First-principles data

formula	system	functional	remark	surface-normal component of the infrared intensity per cell [km/mol]
amorphous SiO2 with a surface OH density of 4.1 nm⁻²	band of the bend of OH bonded to Si (mixed with the Si-O stretch of OH bonded to Si; the highest in wavenumber of 3 such; one mode per cell) at the reacting site after the step O-H* + O-MoCl4* → (O)2MoCl3* + HCl (earlier: MoCl5 binds at O-H and loses Cl as HCl), 1.5 nm² per periodic cell	rev-vdW-DF2	not checked against measurements; one small patch, and a learned potential made the glass; another conformer than in r2SCAN+rVV10; the product may have lower forms	20
otherwise H-terminated Si(110)	band of the bend of SiH bonded to three Si (2 modes per cell) at the reacting site before the step SiH2Cl* → SiH* + HCl(g) (at two bonded surface atoms (Ge-SiH2Cl and Ge-H)), 1.3 nm² per periodic cell	r2SCAN+rVV10	not checked against measurements	1.3